rev-vdW-DF2 gives Ta2Pt2S6TeSe in Cm a calculated bandgap of 0.00 eV.
HSE06 gives rhombohedral In2B2Al3As7 in R3m, No. 160 ((0001)-plane biaxial strain: -3%, cell clamped out of plane) a calculated bandgap of 0.22 eV.
EAM (force field) gives orthorhombic WTa7 in Cmmm, No. 65 (remark: without LO-TO splitting) a highest Γ-point phonon frequency of 165 cm^-1.
optPBE-vdW gives In4NP2As in Pmm2 (Pmm2 order with 29% unlike pairs) a calculated bandgap of 0.00 eV.
HSE06 predicts that tetragonal CuAgPb2S2F2 in P-4m2, No. 115 has a calculated smallest valence-to-conduction band gap at the same k-point of 2.606 eV and a median photon energy hν for optical transitions of 5.771 eV.
r2SCAN gives Sc5AgS8 in F-43m a formation energy from the elements of -1.96 eV/atom.
PET-OMat-S (machine-learned potential) predicts that hexagonal La2N in P63mc, No. 186 (remark: without LO-TO splitting) has a highest Γ-point phonon frequency of 347 cm^-1.
MGGAC predicts that orthorhombic BiCa8AsTe4Br2 in C222, No. 21 has a calculated smallest valence-to-conduction band gap at the same k-point of 1.390 eV.
PBEsol gives tetragonal Fe2CoMn in P4/mmm, No. 123 (+0.75% uniaxial strain parallel to [001]) an average transverse strain of -0.318 %.
r2SCAN predicts that trigonal V4Ti3Nb2 in P-3m1, No. 164 (ε_biax = +2% in the (0001) plane) (remark: doubtful) has an average distance from each atom to its closest neighbor of 2.315 Å and a min. V–1NN distance of 2.092 Å.
PBEsol predicts that tetragonal distrontium iridium tetroxide (Sr2IrO4) in P4/mmm, No. 123 (remark: doubtful: the gap is so narrow that the bands may be inverted) has a mh* (harmonic average over directions) of 0.584 mₑ.
SevenNet-0 (machine-learned potential) predicts that trigonal ZnWV in P3m1, No. 156 (ε_biax = -1% in the (11-20) plane) has an atomic volume of 14.5 Å³ per atom.